Computed values

LDA run on tetragonal HfGe2BiO8 (100) (I-4m2), 6.8-Å-thick slab finished: calculated band gap = 0.00 eV
vdW-DF-C09 run on RhPt5Pd4 (P4/mmm), (110) surface, 3.9 Å film finished: calculated band gap = 0.00 eV